crystal; space group; system; functional; result
MgPSeS2; C2/m; electrons; HSE06 + SOC; "highest power factor normalised by the relaxation time at 300 K 12 ×10¹⁰ W/(m K² s); highest power factor normalised by the relaxation time at 600 K 31 ×10¹⁰ W/(m K² s); highest power factor normalised by the relaxation time at 900 K 52 ×10¹⁰ W/(m K² s)"
Hf2O(AsO4)2; C2/m; -; DFT-r2SCAN; "Froehlich coupling parameter of the electron polaron 2.27; conduction-band polaron binding energy 161 meV; effective mass of the electron polaron 0.95 m0; hole–LO-phonon Fröhlich coupling α_h 6.14; mean polar LO phonon energy 69 meV"
TeF4 (tellurium tetrafluoride); P2_12_12_1; electrons; HSE06 + SOC; "highest power factor normalised by the relaxation time at 300 K 13 ×10¹⁰ W/(m K² s); highest power factor normalised by the relaxation time at 600 K 26 ×10¹⁰ W/(m K² s); highest power factor normalised by the relaxation time at 900 K 30 ×10¹⁰ W/(m K² s)"
NaZnSiO3(OH); P2_12_12_1; holes; HSE06 + SOC; "S at carrier concentration 1e+18 cm⁻³ and T = 900 K 825 μV K⁻¹; S at carrier concentration 1e+19 cm⁻³ and T = 900 K 627 μV K⁻¹; S at carrier concentration 1e+20 cm⁻³ and T = 900 K 429 μV K⁻¹; S at carrier concentration 1e+21 cm⁻³ and T = 900 K 232 μV K⁻¹"
BeSiP2; I-42d; holes; r2SCAN + SOC; "S at carrier concentration 1e+18 cm⁻³ and T = 900 K 695 μV K⁻¹; S at carrier concentration 1e+19 cm⁻³ and T = 900 K 497 μV K⁻¹; S at carrier concentration 1e+20 cm⁻³ and T = 900 K 302 μV K⁻¹; S at carrier concentration 1e+21 cm⁻³ and T = 900 K 126 μV K⁻¹"
monoclinic lithium zirconate; -; electrons; r2SCAN + SOC; "S at carrier concentration 1e+18 cm⁻³ and T = 600 K -596 μV K⁻¹; S at carrier concentration 1e+19 cm⁻³ and T = 600 K -400 μV K⁻¹; S at carrier concentration 1e+20 cm⁻³ and T = 600 K -217 μV K⁻¹; S at carrier concentration 1e+21 cm⁻³ and T = 600 K -99 μV K⁻¹"
Y6UO12; R-3; -; DFT-r2SCAN; static ε_r 15.1
BaGeTeO6; P-31c; electrons; r2SCAN + SOC; "S at carrier concentration 1e+18 cm⁻³ and T = 300 K -404 μV K⁻¹; S at carrier concentration 1e+19 cm⁻³ and T = 300 K -213 μV K⁻¹; S at carrier concentration 1e+20 cm⁻³ and T = 300 K -73 μV K⁻¹"